Computed values

compound	space group	functional	result
F1 Ge1 N1	Cmc2₁, orthorhombic	r2SCAN+rVV10 shifted to the HSE06 gap	refractive index along the a axis at 589 nm 1.89; n (E ∥ b, λ = 589 nm) 1.70; n (E ∥ c, λ = 589 nm) 1.87
Rb2ZrI4Br2	I4/mmm	r2SCAN+rVV10 shifted to the HSE06 gap	refractive index perpendicular to the c axis at 589 nm 2.24; n (E ∥ c, λ = 589 nm) 2.14
rubidium potassium silver antimonide (RbKAgSb)	P2₁/m, monoclinic	r2SCAN+rVV10 shifted to the HSE06 gap	589 nm refractive index along an indicatrix axis inclined at 36° to a 2.77; principal refractive index at 589 nm (axis inclined 50° to c) 3.56; n (E ∥ b, λ = 589 nm) 3.61
Ba2PrInSe5	Cmc21	r2SCAN+rVV10 shifted to the HSE06 gap	refractive index along the a axis at 589 nm 2.84; n (E ∥ b, λ = 589 nm) 2.67; n (E ∥ c, λ = 589 nm) 2.81
barium tin telluride (Ba₂SnTe₄)	P2₁/c, monoclinic	r2SCAN+rVV10 shifted to the HSE06 gap	refractive index (589 nm, nearly ⊥ ab plane) 3.19; 589 nm refractive index along an indicatrix axis inclined at 7° to a 3.01; n (E ∥ b, λ = 589 nm) 3.51
scandium indium fluoride (ScInF₄)	C2/c, monoclinic	r2SCAN shifted to the HSE06 gap	refractive index at 589 nm normal to the bc plane 1.78; n (E ∥ b, λ = 589 nm) 1.81; n (E ∥ c, λ = 589 nm) 1.89
lead cadmium tin chloride (Pb₂CdSnCl₈)	P2/m, monoclinic	r2SCAN+rVV10 shifted to the HSE06 gap	principal refractive index at 589 nm (axis inclined 32° to c) 2.09; 589 nm refractive index along an indicatrix axis inclined at 32° to a 2.11; n (E ∥ b, λ = 589 nm) 2.13
CrGa3	P42/mnm	r2SCAN shifted to the HSE06 gap	refractive index perpendicular to the c axis at 589 nm 4.54; n (E ∥ c, λ = 589 nm) 3.64
C₁₅H₁₀N₄O₂	P1̄, triclinic	r2SCAN+rVV10 shifted to the HSE06 gap	RI at 589 nm (vibration direction 33° from b) 1.62; 589 nm refractive index along an indicatrix axis inclined at 21° to a 2.00; principal refractive index at 589 nm (axis inclined 40° to c) 2.13
InGeF3	P21	r2SCAN+rVV10 shifted to the HSE06 gap	589 nm refractive index along an indicatrix axis inclined at 39° to a 1.89; principal refractive index at 589 nm (axis inclined 50° to c) 2.16; n (E ∥ b, λ = 589 nm) 2.24
(NH₄)₂CrCl₅·H₂O	Pnma, orthorhombic	r2SCAN+U+rVV10 shifted to the HSE06 gap	refractive index along the a axis at 589 nm 1.75; n (E ∥ b, λ = 589 nm) 1.79; n (E ∥ c, λ = 589 nm) 1.78
rubidium nickel sulfide (RbNi₂S₃)	R3̄m, rhombohedral	r2SCAN shifted to the HSE06 gap	refractive index perpendicular to the c axis at 589 nm 3.29; n (E ∥ c, λ = 589 nm) 2.49
Tb2Te3	Fddd	r2SCAN+rVV10 shifted to the HSE06 gap	refractive index along the a axis at 589 nm 3.99; n (E ∥ b, λ = 589 nm) 3.85; n (E ∥ c, λ = 589 nm) 3.88
neodymium samarium chloride (NdSmCl₃)	C2/m, monoclinic	r2SCAN+rVV10 shifted to the HSE06 gap	n (E ∥ b, λ = 589 nm) 1.60; 589 nm refractive index along an indicatrix axis inclined at 18° to a 1.94; principal refractive index at 589 nm (axis inclined 45° to c) 2.81
cesium thallium niobium fluoride (CsTl₂NbF₈)	P2/m, monoclinic	r2SCAN shifted to the HSE06 gap	589 nm refractive index along an indicatrix axis inclined at 33° to a 1.61; principal refractive index at 589 nm (axis inclined 37° to c) 1.65; n (E ∥ b, λ = 589 nm) 1.66
C₂₈H₂₈N₂Ni₂O₁₄	P1̄, triclinic	r2SCAN+rVV10 shifted to the HSE06 gap	principal refractive index at 589 nm (axis inclined 40° to c) 1.54; 589 nm refractive index along an indicatrix axis inclined at 25° to a 1.88; RI at 589 nm (vibration direction 32° from b) 1.98
lithium lanthanum neptunium fluoride (Li₂LaNpF₈)	I4̄, tetragonal	r2SCAN shifted to the HSE06 gap	refractive index perpendicular to the c axis at 589 nm 1.53; n (E ∥ c, λ = 589 nm) 1.56
potassium silver tin telluride (K₂Ag₂SnTe₄)	Fmm2, orthorhombic	r2SCAN+rVV10 shifted to the HSE06 gap	refractive index along the a axis at 589 nm 3.01; n (E ∥ b, λ = 589 nm) 3.97; n (E ∥ c, λ = 589 nm) 4.48
Ba-Ca-Sn compound BaCaSn	P4/nmm, tetragonal	r2SCAN shifted to the HSE06 gap	refractive index perpendicular to the c axis at 589 nm 3.62; n (E ∥ c, λ = 589 nm) 4.04
Br5 Cl2 Cs3 Ge2	I4/mmm, tetragonal	r2SCAN+rVV10 shifted to the HSE06 gap	refractive index perpendicular to the c axis at 589 nm 2.95; n (E ∥ c, λ = 589 nm) 2.18
potassium platinum telluride (K₂PtTe₂)	Immm, orthorhombic	r2SCAN+rVV10 shifted to the HSE06 gap	refractive index along the a axis at 589 nm 3.55; n (E ∥ b, λ = 589 nm) 3.06; n (E ∥ c, λ = 589 nm) 2.20
BiPaTe4	P2/m	r2SCAN+rVV10 shifted to the HSE06 gap	principal refractive index at 589 nm (axis inclined 9° to c) 3.61; refractive index (589 nm, nearly ⊥ bc plane) 4.66; n (E ∥ b, λ = 589 nm) 4.70
Tl3AtBr2	Immm	r2SCAN shifted to the HSE06 gap with spin–orbit coupling	refractive index along the a axis at 589 nm 2.89; n (E ∥ b, λ = 589 nm) 3.01; n (E ∥ c, λ = 589 nm) 2.86
C20 F14 S2	C2/m, monoclinic	r2SCAN+rVV10 shifted to the HSE06 gap	n (E ∥ b, λ = 589 nm) 1.52; 589 nm refractive index along an indicatrix axis inclined at 5° to a 2.15; refractive index (589 nm, nearly ⊥ ab plane) 2.37